r2SCAN+rVV10 shifted to the HSE06 gap gives CsAs4O6Br (P6/mmm) a direct-transition absorption onset at α = 1 × 10⁴ cm⁻¹ of 4.60 eV, a calculated blueshift of the absorption onset from the bandgap of 0.31 eV, a direct-transition absorption onset at α = 10 × 10⁴ cm⁻¹ of 4.66 eV, an α_dir(589 nm) of 0.00 per μm and an ideal solar cell efficiency η (thickness L = 0.5 μm, direct absorption) of 0.0 %.